DFT results

## KRhTe [P4/nmm]
r2SCAN+rVV10 results
density: 5.67 g/cm³
energy above competing phases: 251 meV/atom
cohesive energy: 3.57 eV/atom
states at Fermi level: 0.69 per eV per atom

## GaAl4As5 [P21]
r2SCAN+rVV10 results
density: 4.04 g/cm³
energy above competing phases: 10 meV/atom
cohesive energy: 3.90 eV/atom

## AgBi2Te4 [R-3m]
r2SCAN results
density: 7.66 g/cm³
energy above competing phases: 51 meV/atom
cohesive energy: 2.52 eV/atom
states at Fermi level: 0.74 per eV per atom

## Ti5Nb3B8C4 [R-3m]
r2SCAN results
density: 5.69 g/cm³
energy above competing phases: 27 meV/atom
cohesive energy: 7.06 eV/atom
states at Fermi level: 0.29 per eV per atom

## Zr₆Al₆Sn₂C₉ [R3̄m, rhombohedral], spin-unpolarized
r2SCAN+rVV10 results
density: 5.60 g/cm³
cohesive energy: 6.50 eV/atom
states at Fermi level: 0.113 per eV per atom

## Bi₃SbS₆ [P2₁/m, monoclinic]
r2SCAN+D4 results
density: 6.12 g/cm³
energy above competing phases: 20 meV/atom

## Hf₃C₂Sb₂ [P3̄m1, trigonal]
r2SCAN results
density: 9.76 g/cm³
cohesive energy: 6.45 eV/atom
states at Fermi level: 0.169 per eV per atom

## AgTeO₃ [P2₁/c, monoclinic]
r2SCAN results
density: 6.24 g/cm³
energy above competing phases: -11 meV/atom
cohesive energy: 3.54 eV/atom

## HgTe [P42/mnm]
r2SCAN+rVV10 results
density: 7.43 g/cm³
energy above competing phases: 57 meV/atom
cohesive energy: 1.73 eV/atom
states at Fermi level: 0.00 per eV per atom
measured: HgTe (F-43m): cohesive energy 1.6 eV per atom (298 K); HgTe (zincblende, F-43m): density 8.12 g/cm³ (300 K)

## Ta₄CN₃ [R3m, rhombohedral]
r2SCAN results
density: 14.83 g/cm³
cohesive energy: 7.81 eV/atom
states at Fermi level: 0.292 per eV per atom

## Na₃Ca₂NbO₆ [Fddd, orthorhombic]
PBEsol results
density: 3.72 g/cm³
energy above competing phases: -14 meV/atom

## TlBa4Ti2Ta3O16 [P4/mmm]
r2SCAN+rVV10 results
density: 7.39 g/cm³
energy above competing phases: 23 meV/atom
cohesive energy: 6.75 eV/atom